{"formula": "amorphous Si40O70 (SiOₓ, x = 1.75)", "case": "reaction Si-O + H2 → Si-H + H-O of one molecule with one Si-O bond, at one 1.63 Å bond picked as typical, with the attacked Si bonded to 3 O and 1 Si, and the leaving O to 2 Si at an angle of 144° to the bond", "xc": "r2SCAN+rVV10", "remark": "this method missed its lab check on reaction energies; the glass is a bond-switching model", "free energy of reaction (each gas at 1 bar, 25 °C) [eV]": 2.13, "free energy of reaction (each gas at 1 bar, 400 °C) [eV]": 2.58, "free energy of reaction (each gas at 1 bar, 900 °C) [eV]": 3.18}
{"formula": "platinum (Pt)", "sg": "Fm-3m", "case": "(243) surface, unreconstructed, vicinal to (111)", "xc": "LDA on rescaled PBEsol geometries", "remark": "not checked against measurements", "surface energy [J/m2]": 2.26, "experiment": "Pt (Fm-3m): mean surface energy 2.28 J/m² (solid at melting point)"}
{"formula": "gaseous BN", "case": "name: boron mononitride", "xc": "binary-encounter-Bethe (BEB) theory on G0W0 levels//ωB97X-D3(BJ)", "remark": "not checked against measurements", "total electron-impact ionization cross section at 12 eV [Å²]": 0.0148, "total electron-impact ionization cross section at 15 eV [Å²]": 0.450, "total electron-impact ionization cross section at 20 eV [Å²]": 1.34, "total electron-impact ionization cross section at 30 eV [Å²]": 2.50, "total electron-impact ionization cross section at 50 eV [Å²]": 3.45, "total electron-impact ionization cross section at 70 eV [Å²]": 3.67}
{"formula": "Bi substituting for Cu at the Σ9 (221)[1-10] symmetric tilt grain boundary in fcc Cu", "case": "one Bi atom per 0.39 nm² of boundary, pulled along its normal at 0 K with the lateral lattice held, 80-site bicrystal 5.1 Å across at its narrowest with boundaries 12 Å apart", "xc": "RPBE", "remark": "not checked against measurements; the boundary with Bi gave way in part first, so it may depend much on the loading steps", "change in the ideal tensile strength from the clean boundary's [%]": -30.1}
{"formula": "ferroelectric orthorhombic hafnium(IV) oxide", "case": "complex formed by aluminum on the hafnium site and aluminum on the hafnium site, charge -1, spin 1/2, about C1 symmetry, nucleus: Hf with 7 O at 2.03 to 2.30 Å, 2.2 Å from the atom with the most spin", "xc": "PBEsol on HSE06 geometries", "remark": "this charge is never the stable one; the electron may be partly the host's own; the isotropic part lacks core polarization", "isotropic ¹⁷⁷Hf hyperfine coupling a [MHz]": -8.82, "axial ¹⁷⁷Hf hyperfine coupling b (A∥ = a + 2b) [MHz]": -0.24}
{"formula": "Pca2_1 HfO2 (001) slab in vacuum (6 cation layers)", "case": "polar axis c, 1×2 cell, with 2 × (OH⁻ added on the positive face and H⁺ added on the negative face), doped with 1 Ba for Hf and 1 O vacancy per 52 Å² cell, dopants in the middle layers", "xc": "r2SCAN+rVV10", "remark": "not checked against measurements; the doped film is only metastable; includes a lasting rearrangement of the host", "mean change on doping in the bond vectors of cation layer 1 (counted from the polarization's positive face) [Å]": 0.06, "mean change on doping in the bond vectors of cation layer 2 (counted from the polarization's positive face) [Å]": 0.08, "mean change on doping in the bond vectors of cation layer 3 (counted from the polarization's positive face) [Å]": 0.29, "mean change on doping in the bond vectors of cation layer 4 (counted from the polarization's positive face) [Å]": 0.51, "mean change on doping in the bond vectors of cation layer 5 (counted from the polarization's positive face) [Å]": 0.43, "mean change on doping in the bond vectors of cation layer 6 (counted from the polarization's positive face) [Å]": 0.30}
{"formula": "nitridated SiO2 on Si0.75Ge0.25(110) strained to Si", "case": "N dangling bond (backed by two Si) with O in place of the N (charge 0; 0.1 Å into the amorphous SiO2 from the interface; nearest its centre are O at 0.0 Å, Si at 1.6 Å and Si at 1.6 Å) in a stack", "xc": "PBEsol on HSE06 geometries", "remark": "atoms' shifts narrowly missed their lab check; one small model of the interface", "initial-state Ge 2p binding-energy shift caused by the defect (one atom 3.9 Å from the defect's centre) [eV]": 0.02, "initial-state Si 2p binding-energy shift caused by the defect (one atom 3.9 Å from the defect's centre) [eV]": 0.00}
{"formula": "non-crystalline In-Ga oxide of metal composition In:Ga = 2:1", "case": "O atom (bonded to 4 In; to 3 In without the defect; 3.35 Å from the defect) at an O vacancy (charge +2; the missing O was bonded to 2 In and 1 Ga; nearest metals Ga at 2.0 Å, In at 2.3 Å, In at 2.5 Å, Ga at 2.7 Å and In at 3.0 Å)", "xc": "LAK on r2SCAN geometries", "remark": "such values missed their lab check; a learned potential made the glass", "quadrupole coupling C_Q of ¹⁷O [MHz]": 2.93}
{"formula": "O vacancy with 2 added H atoms near the monoclinic HfO2(001)/amorphous SiO2 interface", "case": "2.5 Å into the monoclinic HfO2 from interface 1", "xc": "HSE06", "remark": "one site in one model; not checked against measurements", "passivation reaction energy (negative if exothermic) exchanging atoms with H2 molecules (Fermi level at mid-gap of monoclinic HfO2) [eV]": -1.20}
{"formula": "beta-gallium sesquioxide", "sg": "C2/m", "case": "complex formed by carbon on the oxygen site and silicon on the gallium site, charge 0, spin 1/2, on the Ga site with 4 O at a mean 1.84 Å and the O site with 3 Ga at a mean 1.87 Å, about C1 symmetry, nucleus: O with 1 Si at 1.68 Å and 2 Ga at 2.05 to 2.15 Å, 2.81 Å from the atom with the most spin", "xc": "PBEsol on HSE06 geometries", "isotropic ¹⁷O hyperfine coupling a [MHz]": -7.58, "axial ¹⁷O hyperfine coupling b (A∥ = a + 2b) [MHz]": -2.67, "quadrupole coupling eQVzz/h of ¹⁷O [MHz]": -2.92, "net spin on the atom (in its Voronoi cell) [electrons]": 0.016}
{"formula": "bixbyite diindium trioxide", "sg": "Ia-3", "case": "tellurium on the oxygen site, net spin 0 μB at charge +4 and 1 μB at charge +3", "xc": "HSE06", "remark": "it has rearranged away from the named sites; one charge is never the lowest (negative U); the host also self-traps holes; from an extrapolated curve; such barriers missed their lab check, and real ones can be far lower", "Marcus capture barrier (hole capture at charge +3) [eV]": 0.15}
{"formula": "amorphous 1:2:1 indium-gallium-zinc oxide", "case": "In atom (bonded to 6 O; 2.94 Å from the defect) at interstitial H (charge -1; as a hydroxyl; nearest metals In at 2.7 Å, In at 2.9 Å, Ga at 3.1 Å, Ga at 3.2 Å and In at 3.2 Å)", "xc": "HSE06 on r2SCAN geometries", "remark": "such values missed their lab check, which had only other elements; a learned potential made the glass; metals trap two of the electrons, and in HSE06 such forms are almost never as stable as charge +1; includes a lasting rearrangement of the glass", "quadrupole coupling C_Q of ¹¹⁵In [MHz]": -172}